crystal	symmetry	method	result
distrontium titanate	P2_1/c	r2SCAN	pressure derivative of the band gap 34.9 meV/GPa; theoretical volumetric deformation potential of the energy gap -2.96 eV; theoretical volume deformation potential of the minimum direct band gap -3.75 eV; incompressibility K 84.6 GPa
barium indium phosphide Ba3InP3	Cmce	r2SCAN+rVV10	formation energy per atom -1.14 eV per atom
C4H14Cl4N2Sn	P21/c	r2SCAN+rVV10	number of electrons in occupied 2p states per N atom 3.9; band center ε_2p − E_VBM of occupied N states -5.30 eV; number of electrons in occupied 1s states per H atom 0.7; band center ε_1s − E_VBM of occupied H states -5.15 eV; number of electrons in occupied 5s states per Sn atom 1.0; band center ε_5s − E_VBM of occupied Sn states -7.07 eV
thulium manganese germanide TmMn6Ge6	P6/mmm	r2SCAN	ħω_p 2.06 eV; v_F,rms 3.25 ×10⁵ m/s; ρλ 39.4 ×10⁻¹⁶ Ω m²; ω_p,min 1.25 eV; ω_p,max 2.36 eV; resistivity–mean free path product along the best axis 30.5 ×10⁻¹⁶ Ω m²
VF3	I41/a	r2SCAN+U	EFG tensor eigenvalue V_zz for V -8.19 ×10²¹ V/m²; EFG asymmetry (V) 0.34; modulus of the vanadium nuclear quadrupole coupling e²Qq/h 10.3 MHz; highest V NQR frequency 2.18 MHz
lead chloride PbCl3	Pmmn	r2SCAN+rVV10	theoretical band-gap energy (incl. SOC) 0.00 eV
Ca-Ni-Al compound CaNi2Al9	P6/mmm	r2SCAN	Ni–Al nearest-neighbor distance 2.26 Å; Ca–Al nearest-neighbor distance 3.46 Å
dolomite-type SrSn(BO3)2	-	HSE06	theoretical bandgap energy 5.77 eV